{"formula": "orthorhombic Rh5Sr2B4", "sg": "Fmmm", "case": "r2SCAN-relaxed structure, a < b < c", "xc": "PBEsol + Boltzmann transport with a constant mean free path", "remark": "not checked against measurements", "transverse orbital magnetoresistance Δρ/ρ at Bλ = 100 T nm (averaged over three axes) [%]": 1.6, "transverse orbital magnetoresistance Δρ/ρ at Bλ = 1000 T nm (averaged over three axes) [%]": 42, "longitudinal orbital magnetoresistance Δρ/ρ at Bℓ = 100 T nm, averaged over three axes [%]": 0.69, "longitudinal orbital magnetoresistance Δρ/ρ at Bℓ = 1000 T nm, averaged over three axes [%]": 17}